Computed values

formula  symmetry  method  result
VO₅Se  C2/c  r2SCAN  mean Bader charge (V) 2.26 e; mean Bader charge (Se) 3.02 e; mean Bader charge (O) -1.05 e
ThAu₂Rb₂Se₄  C2/m  r2SCAN+rVV10  mean Bader charge (Rb) 0.79 e; mean Bader charge (Au) -0.13 e; mean Bader charge (Th) 2.21 e; mean Bader charge (Se) -0.89 e
AlNi₅Y  Pnma  r2SCAN  mean Bader charge (Y) 1.67 e; mean Bader charge (Ni) -0.64 e; mean Bader charge (Al) 1.54 e
Fr₂GeS₄  C2/m  r2SCAN+rVV10  mean Bader charge (Fr) 0.83 e; mean Bader charge (Ge) 1.39 e; mean Bader charge (S) -0.76 e